Simulation summary

Experiment gives Tb (P63/mmc) an ordered moment of 9.5 μB (hcp, for Tb, neutron diffraction). At the revPBE+D3 level, hcp Tb (remark: 4f moments left out) shows a spin moment of Tb of 0.00 μB.